Calculated properties

NaCl-type BaO with 1 Ca substituted for Ba per 16 formula units (fully relaxed) was studied in DFT-PBEsol (remark: not checked against measurements), where its energy difference from 0.937 B1 BaO + 0.063 B1 CaO equals 42.0 meV per formula unit.